- WMo2Cr3 (space group Cmmm): r²SCAN Bader partial charge averaged over W sites -0.36 e, Bader partial charge averaged over Mo sites -0.13 e, Bader partial charge averaged over Cr sites 0.20 e
- NiCu3Au2 (space group Cmmm): r²SCAN Bader partial charge averaged over Ni sites 0.02 e, Bader partial charge averaged over Cu sites 0.24 e, Bader partial charge averaged over Au sites -0.37 e